Calculated properties

- Y2Ir3Ga (space group R-3m), Zn substituting for Ga, 1 in 4: PBEsol substitution energy 0.7 eV